First-principles data

uncovered Ru(0001) vs. NH2/NH-terminated amorphous Si3N4 (4.3 and 4.3 per nm² respectively), initial uptake of tricarbonyl(trimethylenemethane)ruthenium after the inhibitor bis(dimethylamino)dimethylsilane (100 Pa; a full layer wherever it stays), P_prec = 10 Pa; transition-state theory on optB88-vdW//r2SCAN+rVV10 (no better than guessing on published processes) (remark: r2SCAN+rVV10 missed its lab check on sticking probabilities; first steps on ideal surfaces, not a film's selectivity; one patch of a glass that a learned potential made; the limits are for a further step that takes 1 s or no time; the slab has a lower form; this approach missed its lab check on selectivity; uptake on Ru(0001) may be too high); lower limit of log10 of the uptake rate on Ru(0001) over that on Si3N4 (150 °C) -5.0; lower limit of log10 of the uptake rate on Ru(0001) over that on Si3N4 (250 °C) -4.2; lower limit of log10 of the uptake rate on Ru(0001) over that on Si3N4 (350 °C) -3.6; upper limit of log10 of the uptake rate on Ru(0001) over that on Si3N4 (150 °C) -0.1; upper limit of log10 of the uptake rate on Ru(0001) over that on Si3N4 (250 °C) 1.2; upper limit of log10 of the uptake rate on Ru(0001) over that on Si3N4 (350 °C) 0.8